theta-Al2O3 [C2/m], vacancy of Al, charge 0, spin 3/2, on the Al site with 4 O at a mean 1.77 Å, about C2 symmetry, nucleus: Al with 4 O at 1.75 to 1.79 Å, 3.4 Å from the atom with the most spin, mean of 2 alike; PBEsol on HSE06 geometries (remark: the ground state is unsure; the isotropic part lacks core polarization); isotropic ²⁷Al hyperfine coupling a: -4.50 MHz; axial ²⁷Al hyperfine coupling b (A∥ = a + 2b): -0.24 MHz
wurtzite AlN [P63mc], As on Al's site, charge -1, spin 1/2, about Cs symmetry, nucleus: Al with 4 N at 1.83 to 1.91 Å, 3.42 Å from the atom with the most spin, mean of 2 alike; PBEsol on HSE06 geometries (remark: this charge is never the stable one; the isotropic part lacks core polarization); isotropic ²⁷Al hyperfine coupling a: -7.51 MHz; axial ²⁷Al hyperfine coupling b (A∥ = a + 2b): 0.49 MHz